{"compound": "Co2OS", "space_group": "P-6m2", "method": "PET-OMat-S (machine-learned potential)", "remark": "doubtful: the cell is unstable against strain in DFT", "elastic constant C44 [GPa]": 7.09, "Poisson's ratio (Hill average)": 0.380}
{"compound": "Hf2Zr4CB5", "space_group": "P3m1", "method": "SevenNet-0 (machine-learned potential)", "elastic constant C44 [GPa]": 130.2, "Poisson's ratio (Hill average)": 0.269, "longitudinal speed of sound in a polycrystal [km/s]": 6.074, "transverse speed of sound in a polycrystal [km/s]": 3.413, "elastic Debye temperature [K]": 466.8}
{"compound": "TiNiSi2", "space_group": "P4/mmm, no. 123", "method": "MACE-MPA-0 (machine-learned potential)", "elastic constant C44 [GPa]": 69.78, "Poisson's ratio (Hill average)": 0.344}
{"compound": "L12 ScPd3", "space_group": "Pm-3m, no. 221", "system": "constrained to the LuPd3 lattice", "method": "r2SCAN meta-GGA", "elastic constant C44 [GPa]": 69.59, "Poisson's ratio (Hill average)": 0.306, "longitudinal speed of sound in a polycrystal [km/s]": 4.584, "transverse speed of sound in a polycrystal [km/s]": 2.424, "elastic Debye temperature [K]": 315.6}